Simulation summary

MgAl2SeS3 [Cm] was studied in TM, where its ΔE_mix vs. I-42m MgAl2Se4 and I-42m MgAl2S4 equals 3.887 meV/atom.